Computed values

Task: estimate the r2SCAN+rVV10 result for the reaction I* + H* → HI(g) (recombinative desorption) at two top atoms that face each other across a trough (Si-I and Si-H) on otherwise H-passivated Si(110) surface (surface supercell of 1.25 nm²).
Answer: change in the reaction energy on including ZPE, with the products fully separated -0.10 eV